First-principles data

With r2SCAN, with a whole hole, we obtain for Ruddlesden-Popper Sr2TiO4 (element: O, hole: whole) a first inflection of the O K edge with a whole hole of 530.0 eV, a first peak of the O K edge with a whole hole of 531.2 eV, a cross-section at the first peak of the O K edge with a whole hole of 0.446 Mb and a tallest peak of the O K edge with a whole hole of 535.8 eV.